{"formula": "Mg6SSe2Te3", "sg": "Pm", "case": "+2.4% biaxial strain in the (100) plane, other dimensions held", "xc": "PBE0", "computed smallest direct gap [eV]": 3.400}
{"formula": "cubic Mg6O8Sn", "sg": "Fm-3m, No. 225", "xc": "DFT-r2SCAN", "remark": "without LO-TO splitting", "top zone-centre optical mode [cm-1]": 638}
{"formula": "monoclinic Ge5P6Sn", "sg": "Cm, No. 8", "case": "external pressure of 3 GPa", "xc": "r²SCAN+D3(BJ)", "lattice constant a [Å]": 6.293, "unit-cell edge length b [Å]": 10.89, "lattice constant c [Å]": 7.646, "density ρ [g cm⁻³]": 4.401, "⟨dNN⟩ [Å]": 2.335, "shortest Sn–X distance (X in the first shell) [Å]": 2.486}
{"formula": "hexagonal HgS2Sn", "sg": "P6_3mc, No. 186", "xc": "DFT (LDA)", "volume [Å^3/atom]": 25.0}
{"formula": "orthorhombic KLi2Sb", "sg": "Amm2, No. 38", "xc": "SevenNet-0 (machine-learned potential)", "volume [Å^3/atom]": 28.8}
{"formula": "tetragonal F4La2SrTe2", "sg": "I4/mmm, No. 139", "xc": "EV93", "computed smallest direct gap [eV]": 1.048}
{"formula": "trigonal CdHg5S4Te2", "sg": "P3m1, No. 156", "xc": "DFT-PBEsol", "incompressibility [GPa]": 51}
{"formula": "half-Heusler PdSbSc", "case": "(001) biaxial strain, ε = +1.5%", "xc": "HSE12", "computed smallest direct gap [eV]": 1.472}
{"formula": "tetragonal ordered CoGa0.5Al0.5", "sg": "P4/mmm, No. 123", "xc": "PET-OMAD-S (machine-learned potential)", "remark": "without LO-TO splitting", "top zone-centre optical mode [cm-1]": 359}
{"formula": "triclinic ordered SbTeSe0.5S0.5", "sg": "P-1, No. 2", "xc": "DFT-PBEsol", "volume [Å^3/atom]": 28.7}
{"formula": "HP1-S2Si", "sg": "P2_1/c, No. 14", "xc": "HSE06+D3", "lattice constant a [Å]": 6.384, "unit-cell edge length b [Å]": 7.891, "lattice constant c [Å]": 5.857, "density ρ [g cm⁻³]": 2.137, "⟨dNN⟩ [Å]": 2.123, "β angle of the conventional unit cell [degrees]": 103.8, "lab value": "S2Si (orthorhombic, Ibam): density 2.02 g/cm³"}
{"formula": "tetragonal MgNb2Si2", "sg": "P4/mbm, No. 127", "xc": "PET-OMat-S (machine-learned potential)", "C44 [GPa]": 111.5, "Hill-averaged Poisson ratio": 0.245, "polycrystalline longitudinal sound velocity [km/s]": 6.938, "polycrystalline shear wave velocity [km/s]": 4.034, "elastic-constant Debye temperature TD [K]": 526.5}
{"formula": "rhombohedral Ba2Br6RbTl", "sg": "R3, No. 146", "case": "at the lattice parameters of KTlBa2Br6", "xc": "DFT-PBEsol", "computed smallest direct gap [eV]": 4.250}
{"formula": "BaAg2Si2", "sg": "I4/mmm", "case": "-2% biaxial strain in the (110) plane", "xc": "DFT-HSE06", "lowest zone-center optical phonon frequency (negative if imaginary) [cm-1]": 69.99}
{"formula": "trigonal SeTe5Zr3", "sg": "P3m1, No. 156", "case": "(0001) biaxial strain, ε = -0.8%", "xc": "r²SCAN+rVV10", "density of states N(E) averaged over approximately EF ± 0.2 eV [states/eV per atom]": 0.223}
{"formula": "tetragonal CuGaMg4", "sg": "I422, No. 97", "case": "(100) biaxial strain, ε = -1.5%", "xc": "DFT-PBEsol", "lowest zone-center optical phonon frequency (negative if imaginary) [cm-1]": 113.0}
{"formula": "rhombohedral ordered Sn0.2Ge0.8S0.2Se0.8", "sg": "R3m, No. 160", "xc": "WC", "remark": "doubtful: it includes the strain energy of another functional's geometry", "formation energy per atom [eV atom⁻¹]": -0.34}
{"formula": "orthorhombic AgCaGa2Si", "sg": "Imm2, No. 44", "case": "at the lattice parameters of CaCuGa2Si", "xc": "DFT-PBEsol", "density of states N(E) averaged over approximately EF ± 0.2 eV [states/eV per atom]": 0.188, "Drude ħω_p (rms average over x, y and z) [eV]": 4.770, "mean ρ0 × λ over crystal directions [10⁻¹⁶ Ω m²]": 20.25}
{"formula": "rhombohedral Ba2MgPd", "sg": "R3m, No. 160", "xc": "optB88-vdW", "ab-plane ρ × λ [10⁻¹⁶ Ω m²]": 46.56, "bulk resistivity × MFP, c direction [10⁻¹⁶ Ω m²]": 39.34}
{"formula": "tetragonal La2NO2PPd2", "sg": "P4mm, No. 99", "xc": "optPBE-vdW", "volume [Å^3/atom]": 17.3}
{"formula": "tetragonal Al2As2InP", "sg": "I-4m2, No. 119", "xc": "DFT-PBEsol", "remark": "without LO-TO splitting", "top zone-centre optical mode [cm-1]": 396}
{"formula": "PbGe2Cl6", "sg": "C2/m", "xc": "DFT-PBEsol", "volume [Å^3/atom]": 35.4}
{"formula": "tetragonal LaO4Ta", "sg": "I4_1/a, No. 88", "xc": "PET-OMat-S (machine-learned potential)", "lowest zone-center optical phonon frequency (negative if imaginary) [cm-1]": 66.64}
{"formula": "tetragonal In2N4ZnZr", "sg": "I-4, No. 82", "xc": "PBEsol0", "remark": "without LO-TO splitting", "top zone-centre optical mode [cm-1]": 712}